DFT results

wurtzite OZn (#186), Pb_Zn, charge state q = 0; r²SCAN; Pb-O bond length (3 nearest O atoms): 2.30 Å; Pb–O stretching force constant for the 3 nearest O neighbors: 6.2 eV/Å²; 4th shortest Pb–O interatomic distance: 2.37 Å; Pb–O stretching force constant for the 4th nearest O atom: 4.4 eV/Å²